First-principles data

* indium(III) arsenide in F-43m, #216, 30° partial dislocation of Shockley type, Burgers vector 1/6⟨112⟩, line along ⟨110⟩, glide plane (111), core structure: glide set, with its core atoms paired along the line, dipole array with cores 21 Å apart: HSE06 on r2SCAN geometries (remark: not checked against measurements; the cell has little or no gap, so it may not be converged) total energy per unit length of dislocation line, E_core + Eel + ESF, As/In core average 0.313 eV/Å